Calculated properties

| formula | case | theory | remark | Rice-Wang change in the work of separation per solute atom (negative if embrittling) (solute left where the cleavage finds it) [eV] |
|---|---|---|---|---|
| Ti at the Σ5 (001) twist grain boundary in fcc Cu | one solute per 0.64 nm² of boundary area | RPBE | only its sign in r2SCAN was checked against measurements | 0.75 |